Computed values

amorphous Mg₀.₅Al₀.₂₈Si₀.₂₂Ox by HSE06 (remark: a learned potential made the glass) -> calculated band gap Eg including band-tail states 5.07 eV
amorphous Si₀.₅₇Al₀.₂₆Sr₀.₁₇Ox by HSE06 (remark: a learned potential made the glass) -> calculated band gap Eg including band-tail states 5.56 eV
amorphous Si-Sc-Al-La-O-N (cation ratio Si:Sc:Al:La = 52:23:15:10, N/(N+O) = 0.21) by HSE06 (remark: a learned potential made the glass) -> calculated band gap Eg including band-tail states 4.62 eV
amorphous Si57Sc29Al14 oxide by HSE06 (remark: a learned potential made the glass) -> calculated band gap Eg including band-tail states 5.55 eV
amorphous Si84Sr16 oxide by r2SCAN (remark: a learned potential made the glass) -> calculated band gap Eg including band-tail states 4.22 eV
amorphous Si40Al36Ta24 oxide by HSE06 (remark: a learned potential made the glass) -> calculated band gap Eg including band-tail states 4.99 eV
amorphous Si₀.₇₂Ta₀.₂₈Ox by HSE06 (remark: a learned potential made the glass) -> calculated band gap Eg including band-tail states 5.36 eV
amorphous La-Si-Ti-O-N (cation ratio La:Si:Ti = 48:47:5, N/(N+O) = 0.4) by HSE06 (remark: a learned potential made the glass) -> calculated band gap Eg including band-tail states 3.95 eV
amorphous Al₀.₃₆La₀.₃₆Si₀.₂₈Ox by HSE06 (remark: a learned potential made the glass) -> calculated band gap Eg including band-tail states 5.36 eV
amorphous SiAlOx (Si:Al = 95:5) by HSE06 (remark: a learned potential made the glass) -> calculated band gap Eg including band-tail states 6.45 eV
amorphous Si57Ta43 oxynitride with 12% N by HSE06 (remark: a learned potential made the glass) -> calculated band gap Eg including band-tail states 3.92 eV
amorphous Al₀.₅Mg₀.₃₆Si₀.₁₄Ox by HSE06 (remark: a learned potential made the glass) -> calculated band gap Eg including band-tail states 5.05 eV